Computed values

r²SCAN+rVV10 run on C₄H₁₂I₃O₂S₂Tl [C2/c, monoclinic] finished: C 2p electron count per atom (filled states) = 3.4, band center ε_2p − E_VBM of occupied C states = -5.01 eV, O 2p electron count per atom (filled states) = 4.8, band center ε_2p − E_VBM of occupied O states = -3.01 eV, S 3p electron count per atom (filled states) = 2.7, band center ε_3p − E_VBM of occupied S states = -4.38 eV
r²SCAN run on ZnGa₁₂Al₆ [R-3, rhombohedral] finished: spectral width of the hyperbolic regime = 0.00 eV, average interband dielectric loss factor ε″ over the 800–2500 nm band = 97